Calculated properties

Compound, Space group, Case, Theory, Remark, Formation energy of the most stable exchange antisite pair [eV]
MgIn2N2, #166, -, r2SCAN meta-GGA, -, 1.05
MgRe2N4, #58, elements: metals, r2SCAN meta-GGA, -, 7.44
CsRhTe2, #166, elements: metals, r²SCAN+rVV10, -, 1.77
Hf2N2Po, #11, -, r2SCAN meta-GGA, another defect is cheaper, 10.20
YScGa, #139, elements: metals, r2SCAN meta-GGA, -, 0.75
CdInAsS, #160, -, r²SCAN+rVV10, -, 0.66
hexagonal GaTe, P63/mmc, -, r²SCAN+rVV10, -, 3.11
RbCu2PaS4, #12, elements: metals, HSE06 hybrid DFT, another defect is cheaper, 2.92